Relaxed structures from a DFT study of an adlayer of CH3C on Al-terminated D023-ZrAl3(110)

They can include metastable forms and reference structures, such as a clean host or a free molecule. Learned potentials proposed many of the starting structures, and made any amorphous part.

A slab (Al66C26H39Zr18), relaxed in rev-vdW-DF2 with the first 48 atoms held:
149
Lattice="12.1265 0 0 -0.2084 12.1247 0 0 0 25" pbc="T T F"
Al 6.063 0 6
Al 0.993 1.01 6
Al 8.05 2.021 6
Al 2.979 3.031 6
Al 10.036 4.042 6
Al 4.966 5.052 6
Al -0.104 6.062 6
Al 6.952 7.073 6
Al 1.882 8.083 6
Al 8.938 9.094 6
Al 3.869 10.104 6
Al 10.925 11.114 6
Al 3.529 0.505 7.417
Zr 10.662 1.439 7.417
Zr 5.437 2.602 7.417
Al 0.444 3.537 7.417
Al 7.502 4.546 7.417
Zr 2.508 5.481 7.417
Zr 9.41 6.644 7.417
Al 4.416 7.579 7.417
Al 11.474 8.588 7.417
Zr 6.481 9.523 7.417
Zr 1.256 10.685 7.417
Al 8.389 11.62 7.417
Al 6.063 0 8.834
Al 0.993 1.01 8.834
Al 8.05 2.021 8.834
Al 2.979 3.031 8.834
Al 10.036 4.042 8.834
Al 4.966 5.052 8.834
Al -0.104 6.062 8.834
Al 6.952 7.073 8.834
Al 1.882 8.083 8.834
Al 8.938 9.094 8.834
Al 3.869 10.104 8.834
Al 10.925 11.114 8.834
Zr 3.451 0.581 10.25
Al 10.584 1.516 10.25
Al 5.515 2.525 10.25
Zr 0.522 3.46 10.25
Zr 7.423 4.623 10.25
Al 2.43 5.558 10.25
Al 9.488 6.567 10.25
Zr 4.495 7.502 10.25
Zr 11.396 8.665 10.25
Al 6.403 9.599 10.25
Al 1.334 10.608 10.25
Zr 8.467 11.543 10.25
Al 10.034 4.04 11.508
Al -0.066 6.049 11.536
Al 8 2.036 11.559
Al 4.951 5.072 11.641
Al 2.997 2.993 11.672
Al 1.886 8.088 11.672
Al 3.864 10.109 11.73
Al 5.84 12.114 11.663
Al 0.988 0.976 11.792
Al 6.951 7.104 11.785
Al 8.893 9.121 11.786
Al 10.977 11.091 11.775
Zr 9.552 6.572 13.049
Al 11.656 8.729 13.038
Al 8.194 11.497 13.027
Al 3.567 0.473 13.132
Zr 10.502 1.509 13.052
Al 0.454 3.54 13.125
Al 7.491 4.534 13.101
Al 4.359 7.64 13.109
Zr 5.467 2.668 13.343
Zr 2.478 5.419 13.264
Al 10.031 4.047 14.133
Zr 6.547 9.276 14.11
Zr 1.189 10.945 14.137
Al 5.174 5.314 14.243
Al 11.976 6.062 14.21
Al 8.093 2.026 14.269
Al 2.771 2.828 14.335
Al 6.009 0.069 14.434
Al 1.924 7.99 14.462
Al 9.33 8.994 14.527
Al 3.868 10.108 14.533
Al 10.534 11.197 14.518
C 9.199 0.363 14.609
C 10.888 7.712 14.619
C 2.443 0.956 14.806
C 11.561 2.899 14.792
C 8.481 5.191 14.781
C 5.487 7.165 14.787
Al 0.485 1.233 14.878
Al 7.449 6.87 14.904
C 4.059 4.014 15.092
C 6.362 1.876 15.212
C 1.583 6.167 15.152
C 2.236 9.595 15.532
C 5.513 10.596 15.535
C 7.834 8.652 15.76
C -0.095 11.563 15.755
C 8.946 0.088 16.111
C 11.12 7.958 16.13
C 3.05 0.724 16.207
H 4.144 0.815 16.178
H 3.804 7.044 16.191
C 4.859 7.362 16.185
C 11.586 3.213 16.323
C 8.403 4.787 16.288
H 7.736 11.798 16.283
H 0.058 8.054 16.38
H 8.609 3.712 16.469
H 4.885 8.406 16.51
H 10.652 8.885 16.516
C 4.181 4.142 16.62
H 11.391 4.275 16.562
C 1.479 5.836 16.637
H 9.429 11.475 16.56
H 2.606 11.855 16.607
H 9.061 1.001 16.725
C 6.361 1.957 16.737
H 10.698 7.136 16.737
H 0.422 2.988 16.826
H 1.673 4.77 16.827
H 7.418 4.97 16.761
H 10.813 2.627 16.852
H 5.23 4.209 16.947
H 9.146 5.346 16.885
H 2.689 1.452 16.958
H 3.698 5.05 16.993
H 5.373 6.777 16.97
C 2.237 9.431 17.047
H 6.798 2.895 17.107
H 0.494 6.057 17.083
C 5.46 10.745 17.051
H 6.918 1.148 17.232
H 5.345 1.92 17.154
H 3.738 3.303 17.184
H 2.198 6.404 17.253
C 8.002 8.695 17.269
C 11.862 11.604 17.266
H 2.798 8.551 17.403
H 1.214 9.337 17.445
H 4.824 11.572 17.403
H 6.46 10.915 17.48
H 11.377 0.26 17.628
H 8.351 9.684 17.623
H 5.082 9.837 17.552
H 2.68 10.299 17.568
H 8.727 7.961 17.664
H 11.474 10.647 17.666
H 7.047 8.498 17.788
H 0.698 11.786 17.776

A slab (Al66C26H39Zr18), relaxed in rev-vdW-DF2 with the first 48 atoms held:
149
Lattice="12.1265 0 0 -0.2084 12.1247 0 0 0 25" pbc="T T F"
Al 6.063 0 6
Al 0.993 1.01 6
Al 8.05 2.021 6
Al 2.979 3.031 6
Al 10.036 4.042 6
Al 4.966 5.052 6
Al -0.104 6.062 6
Al 6.952 7.073 6
Al 1.882 8.083 6
Al 8.938 9.094 6
Al 3.869 10.104 6
Al 10.925 11.114 6
Al 3.529 0.505 7.417
Zr 10.662 1.439 7.417
Zr 5.437 2.602 7.417
Al 0.444 3.537 7.417
Al 7.502 4.546 7.417
Zr 2.508 5.481 7.417
Zr 9.41 6.644 7.417
Al 4.416 7.579 7.417
Al 11.474 8.588 7.417
Zr 6.481 9.523 7.417
Zr 1.256 10.685 7.417
Al 8.389 11.62 7.417
Al 6.063 0 8.834
Al 0.993 1.01 8.834
Al 8.05 2.021 8.834
Al 2.979 3.031 8.834
Al 10.036 4.042 8.834
Al 4.966 5.052 8.834
Al -0.104 6.062 8.834
Al 6.952 7.073 8.834
Al 1.882 8.083 8.834
Al 8.938 9.094 8.834
Al 3.869 10.104 8.834
Al 10.925 11.114 8.834
Zr 3.451 0.581 10.25
Al 10.584 1.516 10.25
Al 5.515 2.525 10.25
Zr 0.522 3.46 10.25
Zr 7.423 4.623 10.25
Al 2.43 5.558 10.25
Al 9.488 6.567 10.25
Zr 4.495 7.502 10.25
Zr 11.396 8.665 10.25
Al 6.403 9.599 10.25
Al 1.334 10.608 10.25
Zr 8.467 11.543 10.25
Al 6.107 0.039 11.574
Al 8.071 2.022 11.649
Al 3.824 10.091 11.605
Al 0.971 1.026 11.698
Al 2.999 2.999 11.697
Al 9.989 4.031 11.676
Al 4.962 5.023 11.673
Al -0.097 6.082 11.697
Al 6.934 7.059 11.676
Al 1.891 8.061 11.668
Al 8.953 9.113 11.669
Al 10.985 11.09 11.689
Al 3.759 0.421 12.975
Al 0.268 3.578 12.976
Zr 6.393 9.579 13.018
Al 8.414 11.641 13.05
Al 7.549 4.527 13.109
Al 4.318 7.505 13.084
Al 11.583 8.591 13.13
Zr 10.612 1.344 13.328
Zr 5.49 2.603 13.368
Zr 2.531 5.272 13.449
Zr 9.362 6.747 13.467
Zr 1.403 10.85 13.48
Al 5.272 5.274 14.297
Al 10.776 10.8 14.307
Al 8.014 2.051 14.351
Al 10.025 4.02 14.412
Al -0.052 6.076 14.434
Al 1.863 8.135 14.378
Al 5.858 12.021 14.413
Al 0.939 1.322 14.482
Al 2.98 2.696 14.466
Al 6.809 7.427 14.489
Al 8.612 9.26 14.464
Al 4.005 10.12 14.474
C 2.783 0.682 14.678
C 1.148 3.343 14.738
C 5.138 8.475 14.674
C 7.486 10.869 14.669
C 7.193 5.606 14.825
C 10.434 8.89 14.831
C 11.785 0.111 15.244
C 6.289 1.669 15.24
C 9.719 2.291 15.246
C 4.242 3.95 15.167
C 10.361 5.733 15.253
C 1.678 6.421 15.262
C 2.213 9.853 15.288
C 3.235 0.595 16.136
C 0.585 3.541 16.141
H 11.721 3.075 16.218
C 7.37 4.986 16.206
C 5.188 8.18 16.198
C 11 8.73 16.243
C 7.752 10.826 16.196
H 8.271 4.362 16.262
H 11.784 7.958 16.285
H 3.773 11.914 16.314
H 0.438 4.59 16.421
H 3.72 1.519 16.491
H 6.53 4.329 16.458
H 4.432 7.451 16.522
H 8.442 11.612 16.533
H 6.165 7.766 16.569
H 11.465 9.654 16.613
H 8.199 9.867 16.568
C 4.164 4.046 16.702
C 11.871 0.03 16.775
H 2.394 0.404 16.819
C 6.389 1.621 16.767
C 9.619 2.114 16.761
C 10.24 5.821 16.777
C 1.886 6.405 16.772
H 5.067 9.097 16.804
C 2.162 9.73 16.811
H 6.816 10.91 16.781
H 1.218 3.089 16.928
H 7.447 5.736 17.012
H 10.23 8.449 16.979
H 7.172 0.944 17.136
H 9.407 1.076 17.052
H 3.166 3.797 17.099
H 4.392 5.055 17.088
H 9.432 6.503 17.09
H 2.768 6.984 17.085
H 0.324 11.452 17.082
H 5.458 1.281 17.248
H 6.633 2.598 17.209
H 8.82 2.724 17.213
H 4.858 3.358 17.201
H 2.035 5.396 17.175
H 1.25 9.218 17.153
H 2.997 9.158 17.246
H 10.733 11.786 17.245
H 12.104 0.989 17.266
H 10.535 2.388 17.306
H 10.026 4.849 17.252
H 11.158 6.187 17.265
H 1.041 6.841 17.338
H 2.178 10.704 17.324

A slab (Al66C26H39Zr18), relaxed in rev-vdW-DF2 with the first 48 atoms held:
149
Lattice="12.1265 0 0 -0.2084 12.1247 0 0 0 25" pbc="T T F"
Al 6.063 0 6
Al 0.993 1.01 6
Al 8.05 2.021 6
Al 2.979 3.031 6
Al 10.036 4.042 6
Al 4.966 5.052 6
Al -0.104 6.062 6
Al 6.952 7.073 6
Al 1.882 8.083 6
Al 8.938 9.094 6
Al 3.869 10.104 6
Al 10.925 11.114 6
Al 3.529 0.505 7.417
Zr 10.662 1.439 7.417
Zr 5.437 2.602 7.417
Al 0.444 3.537 7.417
Al 7.502 4.546 7.417
Zr 2.508 5.481 7.417
Zr 9.41 6.644 7.417
Al 4.416 7.579 7.417
Al 11.474 8.588 7.417
Zr 6.481 9.523 7.417
Zr 1.256 10.685 7.417
Al 8.389 11.62 7.417
Al 6.063 0 8.834
Al 0.993 1.01 8.834
Al 8.05 2.021 8.834
Al 2.979 3.031 8.834
Al 10.036 4.042 8.834
Al 4.966 5.052 8.834
Al -0.104 6.062 8.834
Al 6.952 7.073 8.834
Al 1.882 8.083 8.834
Al 8.938 9.094 8.834
Al 3.869 10.104 8.834
Al 10.925 11.114 8.834
Zr 3.451 0.581 10.25
Al 10.584 1.516 10.25
Al 5.515 2.525 10.25
Zr 0.522 3.46 10.25
Zr 7.423 4.623 10.25
Al 2.43 5.558 10.25
Al 9.488 6.567 10.25
Zr 4.495 7.502 10.25
Zr 11.396 8.665 10.25
Al 6.403 9.599 10.25
Al 1.334 10.608 10.25
Zr 8.467 11.543 10.25
Al 6.107 0.039 11.574
Al 8.071 2.022 11.649
Al 3.824 10.091 11.605
Al 0.972 1.027 11.698
Al 3 2.999 11.697
Al 9.989 4.031 11.676
Al 4.963 5.024 11.673
Al -0.097 6.082 11.697
Al 6.935 7.059 11.676
Al 1.891 8.061 11.668
Al 8.953 9.113 11.669
Al 10.986 11.089 11.689
Al 3.76 0.421 12.975
Al 0.269 3.579 12.975
Zr 6.393 9.58 13.017
Al 7.549 4.527 13.109
Al 4.319 7.506 13.084
Al 11.584 8.591 13.129
Al 8.414 11.642 13.051
Zr 10.613 1.344 13.327
Zr 5.491 2.603 13.369
Zr 2.531 5.274 13.447
Zr 9.364 6.747 13.469
Zr 1.403 10.851 13.482
Al 5.273 5.275 14.297
Al 10.775 10.799 14.307
Al 8.015 2.052 14.351
Al 10.026 4.02 14.412
Al -0.05 6.076 14.435
Al 1.864 8.136 14.378
Al 5.859 12.022 14.413
Al 0.94 1.323 14.481
Al 2.98 2.699 14.467
Al 6.81 7.427 14.489
Al 8.612 9.261 14.463
Al 4.006 10.12 14.474
C 2.786 0.685 14.679
C 1.147 3.344 14.739
C 5.139 8.476 14.674
C 7.486 10.869 14.669
C 7.194 5.606 14.827
C 10.434 8.889 14.83
C 11.792 0.106 15.243
C 6.29 1.669 15.24
C 9.721 2.29 15.244
C 4.242 3.951 15.168
C 10.362 5.732 15.254
C 1.68 6.422 15.261
C 2.214 9.854 15.289
C 3.237 0.596 16.136
C 0.583 3.544 16.141
H 11.716 3.086 16.217
C 7.371 4.985 16.206
C 5.191 8.181 16.198
C 10.998 8.727 16.243
C 7.751 10.823 16.196
H 8.273 4.362 16.262
H 11.787 7.961 16.284
H 3.778 11.916 16.312
H 0.446 4.593 16.423
H 3.721 1.52 16.493
H 6.532 4.327 16.457
H 4.44 7.447 16.523
H 8.446 11.604 16.536
H 6.171 7.776 16.57
H 11.455 9.654 16.617
H 8.192 9.86 16.567
C 4.165 4.045 16.703
C 11.88 0.027 16.774
H 2.397 0.401 16.818
C 6.392 1.62 16.767
C 9.623 2.107 16.759
C 10.243 5.817 16.778
C 1.891 6.406 16.771
H 5.062 9.098 16.804
C 2.164 9.729 16.812
H 6.816 10.911 16.781
H 1.212 3.085 16.928
H 9.401 1.07 17.046
H 7.447 5.735 17.013
H 10.228 8.438 16.976
H 7.174 0.942 17.135
H 3.167 3.796 17.1
H 4.393 5.054 17.09
H 9.433 6.495 17.094
H 2.776 6.981 17.081
H 0.33 11.444 17.08
H 5.461 1.282 17.249
H 6.638 2.598 17.21
H 8.832 2.724 17.216
H 4.86 3.357 17.201
H 2.038 5.398 17.175
H 2.986 9.137 17.243
H 1.242 9.236 17.154
H 10.741 11.79 17.247
H -0.006 0.985 17.263
H 10.544 2.368 17.302
H 10.035 4.843 17.252
H 11.16 6.187 17.265
H 1.049 6.846 17.339
H 2.203 10.701 17.326

A slab (Al66C26H39Zr18), relaxed in rev-vdW-DF2 with the first 48 atoms held:
149
Lattice="12.1265 0 0 -0.2084 12.1247 0 0 0 25" pbc="T T F"
Al 6.063 0 6
Al 0.993 1.01 6
Al 8.05 2.021 6
Al 2.979 3.031 6
Al 10.036 4.042 6
Al 4.966 5.052 6
Al -0.104 6.062 6
Al 6.952 7.073 6
Al 1.882 8.083 6
Al 8.938 9.094 6
Al 3.869 10.104 6
Al 10.925 11.114 6
Al 3.529 0.505 7.417
Zr 10.662 1.439 7.417
Zr 5.437 2.602 7.417
Al 0.444 3.537 7.417
Al 7.502 4.546 7.417
Zr 2.508 5.481 7.417
Zr 9.41 6.644 7.417
Al 4.416 7.579 7.417
Al 11.474 8.588 7.417
Zr 6.481 9.523 7.417
Zr 1.256 10.685 7.417
Al 8.389 11.62 7.417
Al 6.063 0 8.834
Al 0.993 1.01 8.834
Al 8.05 2.021 8.834
Al 2.979 3.031 8.834
Al 10.036 4.042 8.834
Al 4.966 5.052 8.834
Al -0.104 6.062 8.834
Al 6.952 7.073 8.834
Al 1.882 8.083 8.834
Al 8.938 9.094 8.834
Al 3.869 10.104 8.834
Al 10.925 11.114 8.834
Zr 3.451 0.581 10.25
Al 10.584 1.516 10.25
Al 5.515 2.525 10.25
Zr 0.522 3.46 10.25
Zr 7.423 4.623 10.25
Al 2.43 5.558 10.25
Al 9.488 6.567 10.25
Zr 4.495 7.502 10.25
Zr 11.396 8.665 10.25
Al 6.403 9.599 10.25
Al 1.334 10.608 10.25
Zr 8.467 11.543 10.25
Al 10.048 4.043 11.527
Al 7.992 2.073 11.599
Al 12.021 6.05 11.588
Al 1.861 8.1 11.62
Al 6.098 0.002 11.722
Al 1.022 0.994 11.681
Al 3.018 3.021 11.715
Al 4.968 5.022 11.732
Al 6.941 7.087 11.721
Al 8.92 9.072 11.711
Al 3.848 10.064 11.671
Al 10.903 11.134 11.665
Zr 2.438 5.561 13.04
Al 3.612 0.344 13.082
Al 0.596 3.468 13.117
Al 7.339 4.474 13.094
Zr 9.42 6.6 13.106
Al 4.433 7.624 13.079
Al 11.486 8.565 13.095
Zr 10.788 1.478 13.196
Al 8.426 11.539 13.156
Zr 1.178 10.621 13.27
Zr 5.319 2.533 13.689
Zr 6.723 9.225 13.916
Al 9.814 3.942 14.107
Al 8.167 1.846 14.248
Al 11.955 5.762 14.324
Al 1.926 8.004 14.33
Al 10.691 10.905 14.329
Al 1.292 1.144 14.354
Al 5.041 5.39 14.422
Al 3.866 10.063 14.411
Al 5.92 12.028 14.454
C 8.349 5.098 14.731
C 10.902 7.463 14.736
C 3.214 1.425 14.768
Al 2.874 3.388 14.785
C 11.598 3.774 14.778
C 5.514 7.295 14.816
C 8.822 10.413 14.857
C 1.712 6.162 15.031
C 11.988 0.148 15.144
Al 7.368 6.75 15.203
Al 9.205 8.523 15.22
C 2.077 9.759 15.182
C 6.536 1.652 15.324
C 5.529 10.374 15.421
C 4.497 4.016 15.63
H 9.162 0.105 16.126
H 3.998 8.253 16.122
H 4.132 0.028 16.209
C 3.47 0.907 16.191
C 11.879 3.379 16.223
C 8.528 4.565 16.201
C 4.757 7.456 16.159
C 11.326 7.922 16.168
C 8.612 11.178 16.192
H 8.933 3.529 16.276
H 0.291 7.986 16.272
H 0.803 3.063 16.418
C 1.706 5.932 16.537
H 4.225 6.543 16.459
H 10.981 8.939 16.481
H 7.562 11.2 16.492
H 11.245 2.545 16.551
C 8.145 7.763 16.628
C 11.876 0.12 16.686
H 2.544 0.61 16.709
C 1.895 9.858 16.693
H 3.938 1.679 16.817
C 6.709 1.667 16.836
H 7.585 4.533 16.766
H 2.124 4.939 16.793
H 9.219 5.22 16.757
H 11.685 4.209 16.925
H 10.942 7.239 16.946
H 11.003 0.697 17.033
H 0.707 5.962 17.007
H 5.445 7.708 16.979
H 0.837 9.914 16.982
C 5.471 10.357 16.953
H 9.165 10.723 17.033
C 4.761 4.153 17.119
H 2.306 6.675 17.09
H 2.371 10.755 17.114
H 11.527 11.233 17.101
H 0.622 0.543 17.213
H 7.576 1.084 17.189
H 6.855 2.688 17.211
H 2.323 9 17.246
H 4.501 10.016 17.347
H 5.83 1.271 17.369
H 5.744 4.601 17.36
H 6.232 9.686 17.374
H 5.643 11.347 17.407
H 4.022 4.817 17.6
H 4.704 3.202 17.673
C 7.964 8.003 18.082
H 8.172 9.039 18.412
H 6.981 7.707 18.496
H 8.707 7.377 18.626

A slab (Al66C28H42Zr18), relaxed in rev-vdW-DF2 with the first 48 atoms held:
154
Lattice="12.1265 0 0 -0.2084 12.1247 0 0 0 25" pbc="T T F"
Al 6.063 0 6
Al 0.993 1.01 6
Al 8.05 2.021 6
Al 2.979 3.031 6
Al 10.036 4.042 6
Al 4.966 5.052 6
Al -0.104 6.062 6
Al 6.952 7.073 6
Al 1.882 8.083 6
Al 8.938 9.094 6
Al 3.869 10.104 6
Al 10.925 11.114 6
Al 3.529 0.505 7.417
Zr 10.662 1.439 7.417
Zr 5.437 2.602 7.417
Al 0.444 3.537 7.417
Al 7.502 4.546 7.417
Zr 2.508 5.481 7.417
Zr 9.41 6.644 7.417
Al 4.416 7.579 7.417
Al 11.474 8.588 7.417
Zr 6.481 9.523 7.417
Zr 1.256 10.685 7.417
Al 8.389 11.62 7.417
Al 6.063 0 8.834
Al 0.993 1.01 8.834
Al 8.05 2.021 8.834
Al 2.979 3.031 8.834
Al 10.036 4.042 8.834
Al 4.966 5.052 8.834
Al -0.104 6.062 8.834
Al 6.952 7.073 8.834
Al 1.882 8.083 8.834
Al 8.938 9.094 8.834
Al 3.869 10.104 8.834
Al 10.925 11.114 8.834
Zr 3.451 0.581 10.25
Al 10.584 1.516 10.25
Al 5.515 2.525 10.25
Zr 0.522 3.46 10.25
Zr 7.423 4.623 10.25
Al 2.43 5.558 10.25
Al 9.488 6.567 10.25
Zr 4.495 7.502 10.25
Zr 11.396 8.665 10.25
Al 6.403 9.599 10.25
Al 1.334 10.608 10.25
Zr 8.467 11.543 10.25
Al 6.1 0.014 11.572
Al 8.065 2.013 11.645
Al 3.845 10.087 11.626
Al 0.966 1.033 11.699
Al 2.993 3.019 11.7
Al 9.969 4.032 11.657
Al 4.934 5.047 11.669
Al -0.101 6.1 11.685
Al 6.954 7.077 11.684
Al 1.888 8.067 11.666
Al 8.928 9.093 11.685
Al 10.984 11.101 11.67
Al 3.729 0.439 12.984
Al 0.226 3.622 12.978
Al 4.288 7.503 13.022
Al 8.387 11.65 12.999
Al 7.553 4.578 13.063
Al 11.516 8.615 13.105
Zr 6.428 9.515 13.199
Zr 10.6 1.361 13.326
Zr 5.493 2.62 13.259
Zr 1.361 10.877 13.501
Zr 2.487 5.265 13.586
Zr 9.196 6.914 13.764
Al 7.996 2.114 14.34
Al 5.3 5.316 14.263
Al 10.678 10.82 14.272
Al 10.001 4.092 14.383
Al 11.991 6.137 14.405
Al 1.795 8.14 14.37
Al 5.85 12.04 14.362
Al 0.945 1.352 14.468
Al 3.06 2.676 14.497
Al 3.984 10.104 14.482
C 2.768 0.667 14.707
C 1.212 3.357 14.668
C 5.041 8.375 14.692
C 7.539 10.983 14.694
C 7.204 5.669 14.771
C 10.316 8.932 14.762
C 11.783 0.1 15.199
C 6.234 1.711 15.164
C 9.717 2.346 15.219
C 4.145 4.116 15.186
Al 6.758 7.5 15.24
Al 8.477 9.315 15.231
C 10.337 5.76 15.344
C 1.592 6.427 15.321
C 2.191 9.852 15.297
H 8.412 0.401 16.118
C 3.275 0.578 16.144
C 0.79 3.488 16.136
H 6.721 4.016 16.142
C 7.392 4.882 16.087
H 3.543 7.572 16.077
C 4.594 7.876 16.102
H 11.842 8.011 16.061
C 11.04 8.759 16.118
C 7.949 11.462 16.122
H 8.41 4.497 16.199
H -0.042 4.194 16.28
H 3.784 11.866 16.307
H 3.829 1.474 16.47
H 5.111 6.967 16.505
H 11.509 9.686 16.467
H 0.455 2.533 16.579
H 8.853 10.976 16.567
C 6.229 1.721 16.699
C 9.769 2.309 16.743
C 4.115 4.242 16.722
C 7.704 8.324 16.665
C 11.641 12.111 16.732
H 1.622 3.824 16.768
C 1.549 6.486 16.849
C 2.106 9.779 16.822
H 2.454 0.441 16.866
C 10.25 5.829 16.87
H 10.351 8.426 16.91
H 4.747 8.644 16.88
H 7.151 11.282 16.862
H 3.439 5.056 17.012
H 7.211 5.507 16.982
H 0.383 11.513 17.039
H 5.871 0.773 17.137
H 7.221 1.885 17.145
H 5.583 2.505 17.111
H 10.692 2.747 17.148
H 9.713 1.293 17.158
H 8.947 2.876 17.215
H 5.088 4.49 17.179
H 9.367 6.401 17.186
H 0.96 7.33 17.245
H 1.083 9.569 17.166
H 10.76 11.615 17.179
H 11.94 0.947 17.259
H 3.747 3.351 17.261
H 1.126 5.585 17.311
H 11.121 6.321 17.327
H 2.546 6.609 17.304
H 2.726 8.991 17.275
H 2.409 10.709 17.323
H 10.178 4.841 17.354
C 7.834 8.221 18.14
H 8.827 8.498 18.546
H 7.559 7.24 18.572
H 7.125 8.948 18.597

A slab (Al66C28H42Zr18), relaxed in rev-vdW-DF2 with the first 48 atoms held:
154
Lattice="12.1265 0 0 -0.2084 12.1247 0 0 0 25" pbc="T T F"
Al 6.063 0 6
Al 0.993 1.01 6
Al 8.05 2.021 6
Al 2.979 3.031 6
Al 10.036 4.042 6
Al 4.966 5.052 6
Al -0.104 6.062 6
Al 6.952 7.073 6
Al 1.882 8.083 6
Al 8.938 9.094 6
Al 3.869 10.104 6
Al 10.925 11.114 6
Al 3.529 0.505 7.417
Zr 10.662 1.439 7.417
Zr 5.437 2.602 7.417
Al 0.444 3.537 7.417
Al 7.502 4.546 7.417
Zr 2.508 5.481 7.417
Zr 9.41 6.644 7.417
Al 4.416 7.579 7.417
Al 11.474 8.588 7.417
Zr 6.481 9.523 7.417
Zr 1.256 10.685 7.417
Al 8.389 11.62 7.417
Al 6.063 0 8.834
Al 0.993 1.01 8.834
Al 8.05 2.021 8.834
Al 2.979 3.031 8.834
Al 10.036 4.042 8.834
Al 4.966 5.052 8.834
Al -0.104 6.062 8.834
Al 6.952 7.073 8.834
Al 1.882 8.083 8.834
Al 8.938 9.094 8.834
Al 3.869 10.104 8.834
Al 10.925 11.114 8.834
Zr 3.451 0.581 10.25
Al 10.584 1.516 10.25
Al 5.515 2.525 10.25
Zr 0.522 3.46 10.25
Zr 7.423 4.623 10.25
Al 2.43 5.558 10.25
Al 9.488 6.567 10.25
Zr 4.495 7.502 10.25
Zr 11.396 8.665 10.25
Al 6.403 9.599 10.25
Al 1.334 10.608 10.25
Zr 8.467 11.543 10.25
Al 6.101 0.012 11.572
Al 8.062 2.013 11.646
Al 3.852 10.088 11.614
Al 0.963 1.034 11.699
Al 2.99 3.019 11.702
Al 9.966 4.032 11.657
Al 4.934 5.048 11.672
Al -0.101 6.099 11.682
Al 6.954 7.076 11.685
Al 1.89 8.067 11.668
Al 8.934 9.094 11.689
Al 10.982 11.104 11.672
Al 3.721 0.45 12.988
Al 0.221 3.622 12.975
Al 4.296 7.502 13.022
Al 8.393 11.648 13
Al 7.549 4.583 13.066
Al 11.515 8.618 13.105
Zr 6.445 9.515 13.202
Zr 10.594 1.369 13.334
Zr 5.488 2.622 13.257
Zr 1.373 10.875 13.494
Zr 2.49 5.259 13.588
Zr 9.197 6.918 13.764
Al 7.987 2.115 14.339
Al 5.303 5.324 14.268
Al 10.685 10.83 14.275
Al 9.998 4.097 14.384
Al 11.991 6.133 14.4
Al 1.796 8.136 14.369
Al 3.991 10.094 14.433
Al 5.858 12.037 14.353
Al 0.945 1.357 14.469
Al 3.063 2.678 14.515
C 2.763 0.673 14.72
C 1.212 3.364 14.663
C 5.045 8.376 14.697
C 7.549 10.979 14.699
C 7.205 5.68 14.774
C 10.35 8.943 14.788
C 11.754 0.133 15.203
C 6.224 1.706 15.16
C 9.701 2.356 15.225
C 4.139 4.131 15.191
Al 8.502 9.316 15.244
C 10.339 5.764 15.343
C 1.589 6.427 15.322
Al 6.765 7.511 15.252
C 2.207 9.853 15.273
H 8.391 0.411 16.123
C 3.273 0.521 16.15
C 0.773 3.464 16.129
H 6.729 4.018 16.14
C 7.394 4.89 16.089
H 3.546 7.544 16.065
C 4.584 7.888 16.108
H 11.778 7.906 16.103
C 11.109 8.774 16.126
C 7.944 11.468 16.127
H 8.414 4.515 16.201
H 3.892 11.904 16.234
H -0.046 4.185 16.282
H 11.744 9.636 16.368
H 0.409 2.506 16.541
H 5.128 7.008 16.539
H 3.695 1.45 16.574
H 8.85 10.995 16.578
C 11.796 0.023 16.731
C 6.201 1.721 16.694
C 4.115 4.258 16.728
C 7.713 8.337 16.677
H 2.485 0.194 16.842
C 9.727 2.339 16.75
H 1.605 3.761 16.783
C 1.54 6.452 16.848
C 2.209 9.787 16.803
C 10.241 5.853 16.867
H 4.687 8.672 16.877
H 7.142 11.278 16.862
H 3.466 5.092 17.019
H 7.205 5.511 16.986
H 10.421 8.616 16.974
H 5.872 0.764 17.132
H 5.524 2.483 17.094
H 0.403 11.691 17.068
H 9.656 1.328 17.178
H 7.183 1.921 17.15
H 10.645 2.779 17.166
H 8.901 2.915 17.2
H 5.096 4.472 17.183
H 9.377 6.463 17.166
H 2.244 8.767 17.204
H 1.302 10.234 17.241
H 10.784 11.522 17.161
H 11.739 0.986 17.257
H 3.72 3.377 17.267
H 1.171 5.52 17.294
H 11.124 6.316 17.332
H 2.528 6.625 17.309
H 0.899 7.25 17.26
H 3.057 10.312 17.274
H 10.126 4.874 17.362
C 7.831 8.234 18.154
H 7.542 7.255 18.584
H 8.823 8.5 18.567
H 7.126 8.968 18.605
